Computed values

Q: What does GW (G0W0 from PBE) give for tetragonal perovskite BaTiO₃ (-1.2% biaxial strain in the (001) plane)?
A: The calculated E_g is 3.42 eV.
Experimentally, unstrained BaTiO3 (tetragonal, P4mm) has a band gap of 3.2 eV.

Task: estimate the HSE06 result for Fe₂OSe in P4/mmm, no. 123 (remark: not the ground state).
Answer: calculated E_g 0.00 eV

Task: estimate the GGA-PBEsol result for iridium platinum nickel silicide (IrPt₂Ni₅Si₈) in Pm, no. 6 (+2.4% biaxial strain in the (001) plane).
Answer: calculated E_g 0.00 eV

Task: estimate the GGA-PBEsol result for ZnTe in P63mc (-0.5% uniaxial strain along [0001]).
Answer: calculated E_g 1.33 eV
In the lab, unstrained ZnTe (sphalerite, F-43m) shows a band gap of 2.25 eV (at Γ).

Q: What does GGA-PBE give for Li₂PbSb₂O₇ in I4/mmm, no. 139?
A: The calculated E_g is 0.00 eV.

Task: estimate the r²SCAN result for double perovskite Cs₂CuInBr₆ (at 1.5 GPa).
Answer: calculated E_g 0.00 eV

Q: What does GGA-PBEsol give for lithium tantalum niobium oxide (Li₂TaNbO₆) in R-3, no. 148 (+4.5% biaxial strain in the (0001) plane)?
A: The calculated E_g is 2.64 eV.

Task: estimate the r²SCAN result for lead hafnium titanium oxide (Pb₂HfTiO₆) in P4mm, no. 99 (started as Cm).
Answer: calculated E_g 2.86 eV